Crystal, System, Method, Remark, "Ru 3d5/2 BE (vs. EF, one-point calibration to experiment) [eV]", Ru 3d5/2 CLS relative to the substrate component [eV]
0.25 ML O(hcp)/Ru(0001)-(2×2), "surface Ru atom (bonded to H and 9 Ru; 1.2 Å below the adsorbate-free surface's top heavy atom) beside intact adsorbed Pt(MeCp)Me3, θ = 0.99 nm⁻²", PBEsol ΔSCF on r²SCAN+rVV10 geometries, "its lab check passed, but had no case like this; partly dissociated, with a bond stretched by over 18%", 279.66, -0.34